Simulation summary

Sr3CoMnO7 (space group I4mm) / r2SCAN / calculated density 5.56 g/cm3 / E_compound − E_competing phases 53 meV atom⁻¹ / cohesive energy (E_coh) 5.18 eV atom⁻¹ / total density of states (TDOS) at EF 0.33 per eV per atom
Tl2MoCl5 (space group I4/mcm) / r2SCAN+U+rVV10 / calculated density 5.18 g/cm3
lithium calcium silicate (space group I-42m) / PBE / calculated density 2.86 g/cm3 / E_compound − E_competing phases -6 meV atom⁻¹ / cohesive energy (E_coh) 5.45 eV atom⁻¹
Pd5Sn3 (space group C2/c) / PBE / calculated density 10.14 g/cm3 / E_compound − E_competing phases -4 meV atom⁻¹ / cohesive energy (E_coh) 4.04 eV atom⁻¹ / total density of states (TDOS) at EF 0.46 per eV per atom
MnCoPt (space group P4/nmm) / r2SCAN / calculated density 12.63 g/cm3 / cohesive energy (E_coh) 4.83 eV atom⁻¹ / total density of states (TDOS) at EF 0.484 per eV per atom
GdPd5Cd4 (space group P4/m) / r2SCAN / calculated density 10.62 g/cm3 / E_compound − E_competing phases 21 meV atom⁻¹ / cohesive energy (E_coh) 3.42 eV atom⁻¹ / total density of states (TDOS) at EF 0.43 per eV per atom
PbSb2O6-type strontium metaantimonate / r2SCAN / calculated density 5.42 g/cm3 / E_compound − E_competing phases -104 meV atom⁻¹ / cohesive energy (E_coh) 4.74 eV atom⁻¹
TbNiAl2 (space group Cmcm) / r2SCAN / calculated density 6.34 g/cm3 / E_compound − E_competing phases -33 meV atom⁻¹ / total density of states (TDOS) at EF 0.40 per eV per atom